| crystal | space group | method | result |
|---|---|---|---|
| Sc2RuAu | P4/mmm, tetragonal | DFT (r2SCAN) | density of states at the Fermi level with spin-orbit coupling 0.47 per eV per atom |
| MgHf3Zr2N6 | C2/m | DFT (r2SCAN) | density of states at the Fermi level with spin-orbit coupling 0.18 per eV per atom; cohesion energy calculated with SO coupling 6.82 eV atom⁻¹ |
| ThPoSe | Pnma, orthorhombic | r²SCAN+rVV10 | density of states at the Fermi level with spin-orbit coupling 0.06 per eV per atom |
| Ba2Au3GaAl4 | P-4m2, tetragonal | DFT (r2SCAN) | density of states at the Fermi level with spin-orbit coupling 0.53 per eV per atom |
| TiMnCoSn | F-43m | DFT (r2SCAN) | density of states at the Fermi level with spin-orbit coupling 1.03 per eV per atom |
| TaCr2 | Fd-3m | DFT (r2SCAN) | density of states at the Fermi level with spin-orbit coupling 0.85 per eV per atom; cohesion energy calculated with SO coupling 4.78 eV atom⁻¹ |
| Hf2FeAl3 | R-3m, rhombohedral | DFT (r2SCAN) | density of states at the Fermi level with spin-orbit coupling 0.65 per eV per atom; cohesion energy calculated with SO coupling 5.03 eV atom⁻¹ |
| Rb5Tl9 | P-62m | DFT (r2SCAN) | density of states at the Fermi level with spin-orbit coupling 0.43 per eV per atom |
| TiNbSn | Cmcm, orthorhombic | DFT (r2SCAN) | density of states at the Fermi level with spin-orbit coupling 0.50 per eV per atom |
| CuPtSbS2 | Cmc21 | DFT (r2SCAN) | density of states at the Fermi level with spin-orbit coupling 0.06 per eV per atom |
| Y3Sc3IrSi2 | P-62m, hexagonal | DFT (r2SCAN) | density of states at the Fermi level with spin-orbit coupling 0.67 per eV per atom; cohesion energy calculated with SO coupling 5.22 eV atom⁻¹ |
| KAgSbSe3 | P2_1/m, monoclinic | r²SCAN+rVV10 | density of states at the Fermi level with spin-orbit coupling 0.59 per eV per atom |